First-principles data

According to r2SCAN, the La-Tb-Mg-Ga compound LaTbMgGa in F-43m, cubic has an energy of formation of -0.4 eV per atom.
According to r2SCAN, NbO2 (niobium oxide) in I4_1/a, tetragonal has an energy of formation of -2.8 eV per atom. In the lab, NbO2 (I) shows a formation enthalpy of -794.96 kJ/mol, or -2.7464 eV/atom (single crystal, 298.15 K, oxygen bomb calorimetry).
According to r2SCAN, BaIn2ZrSe6 (barium indium zirconium selenide) in R-3m, rhombohedral has an energy of formation of -1.2 eV per atom.
At the r2SCAN level, the Cs-Pt-Ag compound CsPtAg in P4_2/mmc, tetragonal shows an energy of formation of 0.5 eV per atom.